First-principles data

Task: estimate the r2SCAN shifted to the HSE06 gap result for InY3Li4S8 [R-3m, #166].
Answer: RI at 589 nm (polarization ⊥ c) 2.58 and RI at 589 nm (along c) 2.47

Task: estimate the r2SCAN+rVV10 shifted to the HSE06 gap result for CH8N3O3P [P2_1, #4].
Answer: a-axis refractive index at 589 nm 1.53, refractive index n_b at 589 nm 1.58 and n(589 nm, E ⊥ ab) 1.64